DFT results

PET-MAD-S 1.6 (machine-learned potential) run on Ba6 Ca3 Mg1 Sr2 (Imm2, no. 44), uniaxial strain ∥ [100]: -0.75% finished: lowest ω_opt(Γ) (< 0 if imaginary) = 26.75 cm^-1
SevenNet-l3i5 (machine-learned potential) run on Cu2 Hf3 Rh1 (P4/mmm, no. 123) finished: lowest ω_opt(Γ) (< 0 if imaginary) = 52.89 cm^-1
DFT-PBEsol run on Ga4 S5 Se3 (P1, no. 1) finished: lowest ω_opt(Γ) (< 0 if imaginary) = 51.03 cm^-1
DFT-r2SCAN run on Ba4 In1 Mg1 (P4/mmm, no. 123) finished: lowest ω_opt(Γ) (< 0 if imaginary) = 22.80 cm^-1
PET-OMat-S (machine-learned potential) run on Ga1 Mg1 Pt2 (I4/mmm, no. 139) finished: lowest ω_opt(Γ) (< 0 if imaginary) = 61.43 cm^-1
CHGNet 0.3.0 (machine-learned potential) run on MgTaRu2 (Fm-3m) finished: lowest ω_opt(Γ) (< 0 if imaginary) = 64.11 cm^-1
MACE-MPA-0 (machine-learned potential) run on Ga1 In1 Y1 Zr1 (F-43m, no. 216) finished: lowest ω_opt(Γ) (< 0 if imaginary) = 109.9 cm^-1
DFT-r2SCAN run on Al2 Ga2 N3 Sb1 (C2, no. 5) finished: lowest ω_opt(Γ) (< 0 if imaginary) = 120.8 cm^-1
DFT-PBEsol run on Ag2 La3 Li1 O6 (C2/m, no. 12) finished: lowest ω_opt(Γ) (< 0 if imaginary) = 44.49 cm^-1, average ε_∞ = 4.419, direction-averaged n(0) = 2.102
PET-OMat-S (machine-learned potential) run on Au2 C1 (P63/mmc, no. 194), lattice fixed to that of Au2B finished: lowest ω_opt(Γ) (< 0 if imaginary) = -36.72 cm^-1
r2SCAN+D3(BJ) run on Hf3S5Se (Cm) finished: lowest ω_opt(Γ) (< 0 if imaginary) = 53.16 cm^-1
rVV10 run on sulfur (C2/m, no. 12) finished: lowest ω_opt(Γ) (< 0 if imaginary) = 28.69 cm^-1
DFT-PBEsol run on Zr2NbRh (P4/mmm) finished: lowest ω_opt(Γ) (< 0 if imaginary) = 118.3 cm^-1, ρ_ph(300 K) in the ab plane = 33.56 μΩ·cm, phonon-limited resistivity along the c axis at 300 K = 51.48 μΩ·cm, electron-phonon coupling parameter = 0.878, electron mean free path at 300 K = 2.698 nm
BEEF-vdW run on Cd1 Hf3 N4 (Pm-3m, no. 221) finished: lowest ω_opt(Γ) (< 0 if imaginary) = 108.8 cm^-1
DFT-PBEsol run on Ag1 Li1 O4 Sr2 (P4/mmm, no. 123), uniaxial strain ∥ [001]: +1.5% finished: lowest ω_opt(Γ) (< 0 if imaginary) = 93.92 cm^-1
DFT-PBEsol run on Al6 B1 Ga1 N8 (F-43m, no. 216) finished: lowest ω_opt(Γ) (< 0 if imaginary) = 181.7 cm^-1, average ε_∞ = 4.906, direction-averaged lattice contribution to the thermal conductivity at 300 K = 42.03 W/(m·K), κ_l,avg (300 K, no isotope scattering) = 43.11 W/(m·K), direction-averaged n(0) = 2.215, birefringence Δn (n_e − n_o) = 0.000
PET-MAD-S 1.6+D3(BJ) (machine-learned potential) run on Ca1 Mo1 N2 (P63/mmc, no. 194) finished: lowest ω_opt(Γ) (< 0 if imaginary) = 118.1 cm^-1
DFT-r2SCAN run on Al3 Ga1 Nb2 (R-3m, no. 166), at a pressure of 3 GPa finished: lowest ω_opt(Γ) (< 0 if imaginary) = 107.2 cm^-1
DFT-r2SCAN run on Sr2MgAlIn2 (Cm), +2.25% uniaxial strain along [010], other dimensions held finished: lowest ω_opt(Γ) (< 0 if imaginary) = 64.11 cm^-1
DFT-PBEsol run on Al5 As1 Sb4 (I-4, no. 82), at a pressure of 0.5 GPa finished: lowest ω_opt(Γ) (< 0 if imaginary) = 78.37 cm^-1, direction-averaged lattice contribution to the thermal conductivity at 300 K = 27.67 W/(m·K), lattice thermal conductivity κ_⊥ (normal to c) at 300 K = 27.94 W/(m·K), lattice thermal conductivity parallel to c (300 K) = 27.14 W/(m·K), κ_l,avg (300 K, no isotope scattering) = 28.07 W/(m·K)
DFT-r2SCAN run on calcium oxide, under biaxial strain of +0.8% in the (111) plane finished: lowest ω_opt(Γ) (< 0 if imaginary) = 274.8 cm^-1, average ε_∞ = 3.518, direction-averaged n(0) = 1.876, birefringence Δn (n_e − n_o) = -0.006 [experimental value: unstrained CaO (NaCl type, Fm-3m): electronic permittivity 3.28; unstrained CaO (lime, Fm-3m): refractive index 1.838 (at 589 nm)]
SevenNet-l3i5 (machine-learned potential) run on SrMgZn2 (R3m) finished: lowest ω_opt(Γ) (< 0 if imaginary) = 56.54 cm^-1
DFT-PBEsol run on As1 In4 P3 (Pmm2, no. 25) finished: lowest ω_opt(Γ) (< 0 if imaginary) = 52.15 cm^-1, direction-averaged lattice contribution to the thermal conductivity at 300 K = 35.00 W/(m·K), κ_l,avg (300 K, no isotope scattering) = 35.13 W/(m·K)
MACE-MPA-0 (machine-learned potential) run on Ta2GaC MAX phase (P63/mmc, no. 194), uniaxial strain ∥ [1-100]: -1.2% finished: lowest ω_opt(Γ) (< 0 if imaginary) = 59.31 cm^-1